Simulation summary

When SnGeSi2O8 in #71 is calculated with LAK, the electron effective mass is 0.33 m0.
We ran r²SCAN on NaCl-type barium monoselenide (pressure: 1.5 GPa) and found that its electron effective mass is 0.40 m0.
When SnHfSrBaO6 in #216 is calculated with GGA-PBE, the electron effective mass is 0.35 m0.
When Sn2ZrPb3O9 in #25 is calculated with r²SCAN, the electron effective mass is 0.41 m0.
We ran WC on cubic barium titanium oxide in #221 and found that its electron effective mass is 0.56 m0. As measured, BaTiO3 (P4mm) has an electron mass of 6.5 m_e (n-type).
When GeSiN2O in #8 (+3% strain along [010], no Poisson relaxation) is calculated with DFT-LDA, the electron effective mass is 0.56 m0.
We ran GGA-PBE on Sr2CaMoO6 in Fm-3m (at 3 GPa) and found that its electron effective mass is 0.86 m0.
When AlGa5P6 in #21 is calculated with PBEsol+D3(BJ) (remark: doubtful), the electron effective mass is 0.31 m0.